DFT results

bare alpha-Al<sub>2</sub>O<sub>3</sub> (0001), Mg atom (bonded to 3 C, and to 3 O of the surface) of intact adsorbed MgCp2, adsorbed at an areal density of 0.73/nm² / r2SCAN ΔSCF on r2SCAN+rVV10 geometries (remark: its lab check passed, but had no case like this; partly dissociated, with a bond stretched by over 18%; its calibration, in a metal, may not carry over) / core-level Mg 2p3/2 binding energy (from the vacuum level of the adsorbate-free surface, calibrated to one measured line): 55.43 eV
bare, unpassivated (100) MgO / HSE06 ΔSCF on r2SCAN+rVV10 geometries (remark: its calibration, in a metal, may not carry over) / core-level Mg 2p3/2 binding energy (interior line, about 2 Å deep, from the vacuum level, calibrated to one measured line): 53.14 eV
surface of dried amorphous SiO<sub>2</sub>, with exposed Si atoms under strain and 1.4 free OH per square nanometre, Mg atom (in C5H5Mg; bonded to 5 C, and to O of the surface) of reacted MgCp2 (split into C5H5Mg (on O) and C5H5 (on Si)), adsorbed at an areal density of 0.69/nm² / PBEsol ΔSCF on r2SCAN+rVV10 geometries (remark: its lab check passed, but had no case like this; one small patch, and a learned potential made the glass; the surface is metastable, as it has a lower form; its calibration, in a metal, may not carry over; other products may be lower) / core-level Mg 2p3/2 binding energy (from the vacuum level of the adsorbate-free surface, calibrated to one measured line): 56.95 eV
Si(100)-(2×1) with the dangling bond of every dimer atom saturated by one H, Mg atom (in C5H5Mg; bonded to 5 C, and to Si of the surface) of the adsorbed product of the step Si-H* + MgCp2 → Si-Mg(C5H5)* + CpH, adsorbed at an areal density of 0.85/nm² / PBEsol ΔSCF on r2SCAN+rVV10 geometries (remark: its lab check passed, but had no case like this; its calibration, in a metal, may not carry over; the product may have lower forms) / core-level Mg 2p3/2 binding energy (from the vacuum level of the adsorbate-free surface, calibrated to one measured line): 55.21 eV
bare amorphous InGaZnO<sub>4</sub> substrate, Mg atom (bonded to 2 C, and to 2 O of the surface) of intact adsorbed MgCp2, adsorbed at an areal density of 0.86/nm² / HSE06 ΔSCF on r2SCAN+rVV10 geometries (remark: its lab check passed, but had no case like this; one small patch, and a learned potential made the glass; partly dissociated, with a bond stretched by over 18%; its calibration, in a metal, may not carry over; at best metastable, as a reacted form is lower) / core-level Mg 2p3/2 binding energy (from the vacuum level of the adsorbate-free surface, calibrated to one measured line): 56.30 eV